First-principles data

Within DFT (r2SCAN), Pt on Mg's site in MgO in Fm-3m (charge -2, atom: O with 4 Mg at 1.90 to 2.13 Å and 1 Pt at 2.03 Å, 2.0 Å from the defect) is found to have a ground-state q_Bader(O) of -1.45 e and a shift in the QTAIM atomic charge of O from its value in the defect-free crystal of 0.22 e.

Within DFT (r2SCAN), an O atom (bonded to 1 Si at 1.75 Å and 3 Hf at 2.17 to 2.35 Å; bonded to the added Si; 4.1 Å into the monoclinic HfO2(010) from the electrode's outer plane) at Si on Hf's site (3.2 Å into the monoclinic HfO2(010) from the electrode's outer plane) in a stack of monoclinic HfO2(010) between Pt(111) electrodes (remark: one small model of the interface; atoms move off their sites) is found to have a net atomic charge of O from Bader analysis of the ground state of -1.53 e and a number of screening electrons drawn onto the core-hole atom in states within roughly 1 eV of the Fermi energy of 0.00.

Within r²SCAN on r²SCAN+rVV10 geometries, a surface O atom (bonded to 2 In, and to Ti of the adsorbate; 0.1 Å below the adsorbate-free surface's top heavy atom) beside reacted TiCl4 (split into Cl3Ti (on In and O) and Cl (on In)) on bare bixbyite In2O3(111) (coverage 0.56 per nm²) (remark: other products may be lower) is found to have a Bader atomic charge q(O) in the electronic ground state of -1.17 e and a Bader charge on core-ionised O, counting the hole's positive charge of -0.77 e.

Within r²SCAN on r²SCAN+rVV10 geometries, a surface O atom (bonded to H and Zn, and to In of the adsorbate; donating an H bond to O; 0.5 Å above the adsorbate-free surface's top heavy atom) beside the adsorbed product of the step O-InMe(dmp)* + H2O → O-In(OH)(dmp)* + CH4 (earlier: InMe2(dmp) binds at O-H and loses Me as CH4; dmp = 3-dimethylaminopropyl) on hydroxylated wurtzite ZnO(0001) (5.6 bridging OH/nm²) (0.92 nm⁻² coverage) (remark: the slab has an unscreened polarization field; the product may have lower forms) is found to have a Bader atomic charge q(O) in the electronic ground state of -1.34 e and a Bader charge on core-ionised O, counting the hole's positive charge of -0.91 e.

Within r²SCAN on r²SCAN+rVV10 geometries, an O atom (bonded to C and Si, and to Cu of the surface; one of 2 alike) of intact adsorbed SiMe2(OMe)2 on pristine copper (111) substrate (1.14 nm⁻² coverage) (remark: the hole is probably overscreened in this small cell) is found to have a Bader charge on core-ionised O, counting the hole's positive charge of -0.82 e and an increase in the adsorbate's Bader electron population with the core hole (an overestimate of the charge transfer) of 0.33.

A surface O atom (bonded to Si, and to B of the adsorbate; accepting 2 H bonds from N; 0.1 Å below the adsorbate-free surface's top heavy atom) beside intact adsorbed BCl3 on β-Si3N4(0001) with 6.0 OH and 6.0 NH per nm² (coverage 0.67 per nm²) was studied in r²SCAN on r²SCAN+rVV10 geometries (remark: the surface is metastable, as it has a lower form; a bond of the surface opens), where its Bader atomic charge q(O) in the electronic ground state equals -1.63 e and its Bader charge on core-ionised O, counting the hole's positive charge equals -0.95 e.

The hafnium–nitrogen complex (Hf_Al–N_O) in rhombohedral lanthanum aluminate (charge state +2) was studied in DFT (r2SCAN), where its Bader atomic charge at a single O site (distance to defect centre: 4.6 Å) equals -1.57 e and its Bader atomic charge at a single O site (distance to defect centre: 5.6 Å) equals -1.55 e.

Within r²SCAN on r²SCAN+rVV10 geometries, a surface O atom (bonded to Al, and to Si of the adsorbate; level with the adsorbate-free surface's top heavy atom) beside the adsorbed product of the step O-H* + Si2Cl6 → O-Si(SiCl3)Cl2* + HCl (SiCl3 = trichlorosilyl) on amorphous Al2O3 with 7.2 OH per nm² (coverage 0.90 per nm²) (remark: one small patch, and a learned potential made the glass; the surface is metastable, as it has a lower form; the product may have lower forms) is found to have a Bader atomic charge q(O) in the electronic ground state of -1.60 e and a Bader charge on core-ionised O, counting the hole's positive charge of -0.90 e.